| Compound | System | Theory | Remark | Initial-state In 1s binding-energy shift (relative to its element's mean in the defect-free film) [eV] | Initial-state In 1s binding-energy shift (relative to the same atom without the defect) [eV] |
|---|---|---|---|---|---|
| amorphous 3:1:2 indium-gallium-zinc oxide | In atom (with a share of the trapped electrons; neighbours O at 2.05, 2.10 and 2.15 Å; nearest metal In at 2.81 Å; 3.07 Å from the defect) at interstitial H (charge -1; as a hydroxyl; nearest metals In at 2.6 Å, In at 2.6 Å, Ga at 2.7 Å, Zn at 2.8 Å and In at 3.1 Å) | DFT-r2SCAN | not checked against measurements; a learned potential made the glass; it may ionize in a larger cell; metals trap two of the electrons, and in HSE06 such forms are almost never as stable as charge +1; without the cell's charged background, about 0.2 eV higher per unit of positive charge; with the core hole its sign may differ | 0.15 | 0.38 |
| amorphous 5:1:6 indium-gallium-zinc oxide | In atom (bonded to 5 O; 2.95 Å from the defect) at interstitial H (charge -1; as H on metal; nearest metals Zn at 1.7 Å, Zn at 1.8 Å, In at 2.6 Å, In at 2.9 Å and Ga at 3.0 Å) | DFT-r2SCAN | not checked against measurements; a learned potential made the glass; usually not the lowest form at this charge; without the cell's charged background, about 0.2 eV higher per unit of positive charge; with the core hole its sign may differ | 0.04 | -0.13 |